| Compound | Symmetry | Case | Functional | Remark | Result |
|---|---|---|---|---|---|
| α-aluminium oxide | - | Cu interstitial defect, charge 0, spin 1/2, about C1 symmetry, nucleus: Al with 5 O at 1.79 to 2.21 Å and 1 Cu at 2.12 Å, with the most spin | r2SCAN on HSE06 geometries | this charge is never the stable one | quadrupole coupling eQVzz/h of ²⁷Al -18.7 MHz; net spin on the atom (in its Voronoi cell) 0.237 electrons |
| OH-terminated α-cristobalite SiO$_2$(101) bearing 4.9 single Si–OH groups per square nanometer | - | N atom (in C6H16MoN3; bonded to 2 C and Mo) of the adsorbed product of the step O-Mo(NtBu)2(NMe2)* → O-Mo(NtBu)(NMe2)(NH)* + Me2C=CH2 (earlier: Mo(NtBu)2(NMe2)2 binds at O-H and loses NMe2 as HNMe2), coverage 0.61 × 10¹⁴ cm⁻² | r2SCAN+rVV10 | the product may have lower forms | bond length N-C 1.45 Å; bond length N-Mo 1.93 Å; height above the adsorbate-free surface's top heavy atom 2.1 Å |
| amorphous In-Ga-Zn-O (In:Ga:Zn = 1:3:2) | - | Ga atom (neighbours O at 1.82, 1.84, 1.87 and 1.89 Å; nearest metal Zn at 2.96 Å; 6.97 Å from the defect) at an O vacancy (charge +1; the missing O was bonded to 2 Ga and 1 Zn; nearest metals Zn at 2.0 Å, Ga at 2.3 Å, Ga at 2.4 Å, Ga at 3.0 Å and In at 3.4 Å) | r²SCAN | not checked against measurements; a learned potential made the glass; this method's Ga and In couplings were 30 to 70% too small in two measured radicals; the isotropic part lacks core polarization; this form is never the stable one in HSE06 | isotropic ⁶⁹Ga hyperfine coupling 43.7 MHz; principal ⁶⁹Ga hyperfine value (smallest in size) 41.5 MHz; principal ⁶⁹Ga hyperfine value (middle in size) 42.2 MHz; principal ⁶⁹Ga hyperfine value (largest in size) 47.5 MHz |
| gaseous AlH(OSiH3) | - | name: hydrido(siloxo)aluminium | ωB97M-V without VV10//ωB97X-D3(BJ) | - | dipole moment 0.87 D |
| cubic C (carbon) | Fd-3m, No. 227 | vacancy complexed with the vacancy, charge +1, spin 1/2, about Cs symmetry, nucleus: C with 4 C at 1.54 to 1.56 Å, 2.43 Å from the atom with the most spin, mean of 2 alike, the higher in isotropic coupling's size of 2 such | r2SCAN on HSE06 geometries | may be spin-contaminated | net spin on the atom (in its Voronoi cell) 0.023 electrons |
| thermal ALD of CoSi on Co/Si-terminated CoSi(100) from Co(acac)3, then SiCl4, then H2 | - | doses: 10 Pa for 2 s then 100 Pa for 10 s then 100 Pa for 10 s, with 5 s purges, acac: acetylacetonate | a mean-field microkinetic model on r2SCAN+rVV10//rev-vdW-DF2 (worse than guessing on published processes) | this model missed its lab check; the model has no sink for the precursor's carbon, so any that stays limits growth; some by-products' volatility is assumed; the slab's lower magnetic state isn't used; no growth of CoSi, with solid SiO2 favoured; that may be false, as this functional puts deposition too far uphill | net Co growth per cycle (100 °C) 0.00 atoms/nm²; net Si growth per cycle (100 °C) 0.00 atoms/nm² |
| reaction Ir(acac)(CO)* → Ir(acac)* + CO* on Ir(111) | - | acac: acetylacetonate | optB88-vdW//rev-vdW-DF2 | this method puts whole depositions too far uphill | reaction energy (each species adsorbed separately) 0.06 eV |
| decomposition of chemisorbed or physisorbed CH$_2$NH to surface-bound CHNH and H on Al/Rh-terminated RhAl(110) | - | - | rev-vdW-DF2 | not checked against measurements | reaction energy (each species adsorbed separately) -0.26 eV |
| a single Ru adatom at a B step (with a triangular microfacet), with Sn in every third site of its edge, of Ru(0001) | - | - | transition-state theory on r2SCAN+rVV10 with PBEsol's prefactor | this method missed its lab check on barriers; the program warned about an electronic state; functionals disagree on its spin; the slab's magnetism may be an artefact; the added element's arrangement is assumed; the prefactor is assumed, and may be tenfold off | rate per path of descending the step by exchange (25 °C) 1.9e+06 s⁻¹; rate per path of descending the step by exchange (100 °C) 3.5e+07 s⁻¹; rate per path of descending the step by exchange (250 °C) 9.5e+08 s⁻¹; rate per path of descending the step by exchange (400 °C) 6e+09 s⁻¹ |
| isolated neutral Rh–Cd diatomic system | - | lowest electronic state found, positive when Cd carries the partial positive charge | scalar-relativistic r2SCAN | - | dipole moment (0.8 Å apart) -1.41 D; dipole moment (0.9 Å apart) -2.04 D; dipole moment (1 Å apart) -2.26 D; dipole moment (1.1 Å apart) -1.63 D; dipole moment (1.2 Å apart) -1.56 D; dipole moment (1.3 Å apart) -1.11 D |
| amorphous Si$_3$N$_4$ with 4.3×10¹⁴ cm⁻² NH$_2$ and 4.3×10¹⁴ cm⁻² NH | - | reaction MoOF4 → MoOF3* + F* at a full inhibitor layer of acetylacetone (enol) (bound by Hacac + NH2* → C5H7O2* + NH3; 3.4 per nm²), less one molecule per cell,, simulation cell cross-section 1.16 nm² | r2SCAN+rVV10 | an unconfirmed saddle; one patch of a glass that a learned potential made; other bonds change too; the slab has a lower form | Bader charge of the reacting Si atom at the transition state 3.15 e; Bader charge of the reacting N atom at the transition state -1.19 e; Bader charge of the reacting Mo atom at the transition state 2.87 e; Bader charge of the reacting F atom at the transition state -0.86 e |
| wurtzite Al0.83Sc0.17N with Gd on 4.17% of the cation sites | - | stress-free, one quasi-random Al38Sc8Gd2N48 cell, uniform polarization reversal through the layered hexagonal structure | HSE06 on r2SCAN+rVV10 geometries | 4f levels left out | calculated band gap (at the transition state) 3.31 eV |
| the gas-phase ion-pair formation e⁻ + GaCl2(OH) → GaCl(OH)⁺ + Cl⁻ + e⁻ | - | - | PBE0-D3(BJ)//ωB97X-D3(BJ) | not checked against measurements | thermochemical threshold energy at 0 K 8.61 eV |
| wz-GaN:Zn,Ti with 16.7% Zn and 16.7% Ti as percentages of all cation sites | - | (0001) film, ε$_{xx}$ = ε$_{yy}$ = -2%, single SQS cell (Ga$_{32}$Zn$_8$Ti$_8$N$_{48}$) | r2SCAN+rVV10 | not checked against measurements | longitudinal sound speed along c at open circuit 7.94 km/s |
| gaseous Si(CF3)2 | - | name: bis(trifluoromethyl)silicon | B2GP-PLYP-D3(BJ)//ωB97X-D3(BJ) | - | adiabatic electron affinity 2.37 eV |
| gaseous Ag(NEt2) | - | - | PBE0-D3(BJ) | - | dipole moment 2.42 D; HOMO energy -5.10 eV; calculated HOMO-LUMO gap 2.85 eV; zero-point energy 358.7 kJ/mol; standard entropy at 298 K 380 J/(mol K); harmonic wavenumber of the strongest infrared band 2907 cm-1 |